First-principles data

At the r²SCAN level, a neutral vacant Al site in AlAg in Pmmn (32-atom cell) shows a density of states within about 0.4 eV of the Fermi energy of 0.255 states/eV per atom.

According to r²SCAN, a neutral Ge vacancy (next to 6 Ni and 3 Ti) in TiNiGe in P31m (27-atom cell) has a density of states within about 0.4 eV of the Fermi energy of 0.699 states/eV per atom.

At the GGA-PBEsol level, Zr on the La site in Co$_{4}$LaCaGe$_{4}$ in P4/mmm (1 in 4) shows a density of states within about 0.4 eV of the Fermi energy of 0.702 states/eV per atom.

According to r²SCAN, Pd$_{4}$Yb$_{3}$ in R$\bar{3}$ (remark: doubtful) has a density of states within about 0.4 eV of the Fermi energy of 6.902 states/eV per atom.

According to HSE03, IrTaHf$_{2}$ in P4/mmm has a density of states within about 0.4 eV of the Fermi energy of 0.693 states/eV per atom.

According to GGA-PBEsol, Ir substituting for Co (site 7 of 7) in Fe5Co7 in P3m1 (14.3% Ir) (remark: doubtful) has a density of states within about 0.4 eV of the Fermi energy of 1.361 states/eV per atom, a spin polarization near the Fermi level of -13.48 %, a total magnetic moment per cell of 15.07 Bohr magnetons and a highest spin moment of any atom of 2.408 Bohr magnetons.

At the BEEF-vdW level, CuAgScY in P4mm shows a density of states within about 0.4 eV of the Fermi energy of 0.932 states/eV per atom.

At the r2SCAN+rVV10 level, Ga$_{2}$NiRh$_{4}$Mn in P4/mmm shows a density of states within about 0.4 eV of the Fermi energy of 0.460 states/eV per atom, a spin polarization near the Fermi level of -28.78 % and a highest spin moment of any atom of 3.923 Bohr magnetons.

According to HSE03, Ga on the Si site (5-fold site) in ZnPd$_{4}$Sr$_{2}$Si$_{3}$ in P$\bar{4}$m2 (16.7% Ga) has a density of states within about 0.4 eV of the Fermi energy of 0.413 states/eV per atom.

At the GGA-PBEsol level, Cr2TiNbN4 in P1 shows a density of states within about 0.4 eV of the Fermi energy of 0.413 states/eV per atom and a highest spin moment of any atom of 2.064 Bohr magnetons.

According to HISS, ZrHf$_{3}$Sb$_{2}$As$_{2}$ in P3m1 has a density of states within about 0.4 eV of the Fermi energy of 0.220 states/eV per atom.

According to r2SCAN+SOC, AlAg$_{2}$La$_{8}$ in C2/m has a density of states within about 0.4 eV of the Fermi energy of 1.005 states/eV per atom.